Simulation summary

Within optB88-vdW//rev-vdW-DF2, splitting of Al(C2H5)Cl2* into AlCl2* + C2H5* on the mixed aluminum/cobalt-terminated CoAl(110) surface (remark: this method puts whole depositions too far uphill) is found to have a reaction energy (each species adsorbed separately) of -0.10 eV.